Simulation summary

formula & space group & case & functional & remark & result \\
\hline
FeAl₂O₄ & Pm, #6 & neutral missing Fe atom & r²SCAN+U & - & change of the net moment by a vacancy 2 μB \\
Cu₃Au₂ & I4/mmm, #139 & (103)-oriented surface & r²SCAN+rVV10 & - & work function 4.74 eV \\
BiNi₂TaRe₂O₁₄ & P3, #143 & - & r²SCAN+U+rVV10 & - & magnetic moment 0.00 μB per atom \\
Hf₄TlGaPbN₂ & P3m1, #156 & - & r²SCAN & - & bulk modulus 110 GPa \\
Na2Li2MgB4 & P-3m1 & - & r²SCAN+rVV10 & - & density 1.61 g/cm³; energy above competing phases 86 meV/atom; cohesive energy 3.70 eV/atom; states at Fermi level 0.25 per eV per atom \\
K₃TaSe₄ & Ama2, #40 & - & r²SCAN+rVV10 & - & volume 34.2 Å³ per atom \\
CsMn6Ir4As2 & I4/mmm & - & r²SCAN & - & magnetic moment 0.00 μB per atom \\
Y3Ni2RhSb3 & I-4m2 & neutral Y vacancy, Y-rich & r²SCAN & - & formation energy 4.31 eV \\
Mg₁₈Cd₅SnTe₂₄ & P2, #3 & - & HSEsol & - & formation energy -0.86 eV per atom \\
Ba2Nb2O7 & Pnma & - & r²SCAN+rVV10 & - & volume 14.6 Å³ per atom \\
HfW2B4 & Immm & (110) surface & r²SCAN & - & work function 4.23 eV \\
Mn3H13P7O17 & P1 & - & r²SCAN+U+rVV10 & - & volume 11.9 Å³ per atom \\
ScCoPtGa & F-43m, #216 & - & r²SCAN & - & shear modulus 63 GPa; Young's modulus 165 GPa \\
K₃La₂V₃O₁₂ & C2/c, #15 & - & r²SCAN & - & density 3.85 g/cm³; energy above competing phases 12 meV/atom; cohesive energy 5.86 eV/atom \\
GaAlTe₂ & R3m, #160 & - & r²SCAN+rVV10 & - & density 4.75 g/cm³; energy above competing phases 2 meV/atom; cohesive energy 3.38 eV/atom \\
HfTaN₃ & Pnma, #62 & (110)-oriented surface & r²SCAN & - & surface energy 0.85 J/m² \\
Zr₃In & Pmma, #51 & - & r²SCAN & - & formation energy -0.26 eV per atom \\
Zr₅Se₈ & Cm, #8 & (100)-oriented surface & r²SCAN+rVV10 & - & surface energy 0.18 J/m² \\
RhZnSb & Fm-3m, #225 & - & r²SCAN+rVV10 & - & bulk modulus 101 GPa \\
ScIn₃O₆ & R-3, #148 & - & r²SCANh & - & magnetic moment 0.00 μB per atom \\
Hf₁₅IO₃₂ & P1, #1 & - & r²SCAN & - & volume 11.7 Å³ per atom \\
La₃AgSb₂Te₂ & Cc, #9 & (31-1)-oriented surface & r²SCAN+rVV10 & - & surface energy 0.90 J/m² \\
RbNbTeO6 & Imma & (121) surface & r²SCAN & may be polar & surface energy 1.01 J/m² \\
Na₂SrTeI₂ & P4/nmm, #129 & - & HSE & - & calculated least direct gap 2.55 eV \\